First-principles data

When In1 Ir1 Mg1 Pd1 [F-43m] is calculated with r²SCAN, the shortest Ir–In distance is 2.76 Å and the shortest Mg–Pd distance is 2.76 Å.
When Mg3BiN [Pm-3m] is calculated with r²SCAN, the shortest Mg–N distance is 2.20 Å and the shortest Mg–Bi distance is 3.11 Å.
When Ca1 In6 Pt1 [P4/mmm] is calculated with r²SCAN, the smallest indium–indium separation d_min is 2.75 Å, the shortest Pt–In distance is 2.78 Å and the shortest Ca–In distance is 3.51 Å.
We ran r²SCAN on Ca5 Ga1 Pd2 [I4/mcm] and found that its smallest palladium–palladium separation d_min is 2.73 Å, its shortest Ca–Pd distance is 3.01 Å and its shortest Ca–Ga distance is 3.29 Å.